amorphous Ga-Zn oxide (Ga:Zn = 1:5), Zn atom (neighbours O at 1.93, 1.97 and 2.04 Å; nearest metal Zn at 2.75 Å; 2.04 Å from the defect) at an O vacancy holding one H (charge 0; as H on metal; the missing O was bonded to 4 Zn; nearest metals Zn at 2.0 Å, Zn at 2.0 Å, Zn at 2.1 Å, Zn at 2.3 Å and Zn at 3.5 Å)
functional: LAK on r²SCAN geometries
remark: not checked against measurements; a learned potential made the glass; it may ionize in a larger cell; the isotropic part lacks core polarization; this form is never the stable one in HSE06
⁶⁷Zn Fermi contact coupling constant: 297 MHz
⁶⁷Zn hyperfine coupling Axx (smallest-magnitude principal value): 284 MHz
⁶⁷Zn hyperfine principal value (intermediate in magnitude): 288 MHz
principal ⁶⁷Zn HFCC (largest in magnitude): 318 MHz